Calculated properties

crystal & symmetry & functional & phonon-screened direct-exciton binding energy E_b [eV] & direct exciton radius a_X (lattice polarisation included) [Å] \\
\hline
orthorhombic In1 Li1 S2 & Pmc2₁ & Pollmann-Büttner model on r²SCAN, with the ions' screening & 0.0707 & 13.9 \\